Calculated properties

NF3 adsorbed on bare Ti(0001) (coverage 0.84 per nm², intact) was studied in rev-vdW-DF2 (remark: the program warned about an electronic state; at best metastable, as a reacted form is lower in r2SCAN+rVV10), where its shortest bond from adsorbate N to surface Ti equals 2.25 Å.